According to RPA+rSE@PBEsol//r²SCAN+rVV10, TiCl4-adsorbed hydroxylated m-HfO2 (001) surface, 7.6 bridging OH groups/nm² (coverage 0.95 per nm², intact) (remark: not checked against measurements) has an adsorbate binding energy E_b (more negative = stronger binding) of -2.36 eV. At the HSE06-D3//r²SCAN+rVV10 level, atomic Cl adsorbed on Si(110), with one H on each top Si atom (coverage 0.80 per nm²) (remark: not checked against measurements; a bond of the surface opens) shows an adsorbate binding energy E_b (more negative = stronger binding) of -1.72 eV and an adsorption energy using one-half the total energy of free Cl2 as the zero of -0.40 eV. According to RPBE-D3//r²SCAN+rVV10, AlMe3 adsorbed on α-quartz SiO2(0001) with 9.7 geminal silanols per nm² (coverage 0.70 per nm², intact) (remark: the same calculation in r2SCAN+rVV10 missed its lab check; counts from the monomer, though the vapour can be largely dimers) has an adsorbate binding energy E_b (more negative = stronger binding) of -0.71 eV. At the ωB97M-V//r²SCAN+rVV10 level, TiBr4 on fluorinated α-Al2O3(0001), bridging F density 15.3 × 10¹⁴ cm⁻² (coverage 0.73 per nm², intact) (remark: not checked against measurements) shows an adsorbate binding energy E_b (more negative = stronger binding) of -0.42 eV. At the RPBE//rev-vdW-DF2 level, cyclo[CH2CH2CH2CH2CH2]* on Mo(321) (remark: the same calculation in rev-vdW-DF2 missed its lab check) shows an adsorption energy ΔE_ads (exothermic negative) of 0.19 eV and a ΔE_f [CH4(g)/H2(g) reference] of 4.30 eV. According to vdW-DF2, SiH4 adsorbed on bare CoSi2(111), ending in a Si-Co-Si trilayer (coverage 0.91 per nm², intact) (remark: not checked against measurements; at best metastable, as a reacted form is lower in r2SCAN+rVV10) has an adsorbate binding energy E_b (more negative = stronger binding) of -0.19 eV. According to rev-vdW-DF2, distorted cubic TaN(100), bare, with adsorbed BCl3 (coverage 0.65 per nm², intact) (remark: the same calculation in r2SCAN+rVV10 missed its lab check; distant slab atoms move, so it may depend on the cell's size; the thin slab distorts; the surface is metastable, as it has a lower form; a bond of the surface opens) has an adsorbate binding energy E_b (more negative = stronger binding) of -2.59 eV. At the r²SCAN+rVV10 level, oxygen atom bound to the bare ruthenium(0001) surface (coverage 0.99 per nm²) (remark: this method missed its lab check) shows an adsorbate binding energy E_b (more negative = stronger binding) of -6.00 eV and an adsorption energy using one-half the total energy of free O2 as the zero of -3.17 eV. At the RPBE-D3//r²SCAN+rVV10 level, BMe3 adsorbed on hydroxylated anatase TiO2(001), with 4.7 terminal OH per nm² (coverage 0.78 per nm², intact) (remark: not checked against measurements; the real surface's reconstruction is left out) shows an adsorbate binding energy E_b (more negative = stronger binding) of -0.43 eV. According to rev-vdW-DF2, SiH3CH3* on ScSi(010) (Sc/Si termination, cell with c < a < b) (remark: this method missed its lab check) has an adsorption energy ΔE_ads (exothermic negative) of -1.10 eV and a formation energy E_f with respect to gaseous CH4, SiH4 and H2 of -0.85 eV.